Computed values

compound; space group; system; theory; total energy per atom referenced to zero strain [meV per atom]; tension-positive uniaxial stress [GPa]
Cs₂InSb; P2₁/m, monoclinic; uniaxially strained by +1% along [010], zero transverse strain; GGA-PBEsol; 0.440; 0.295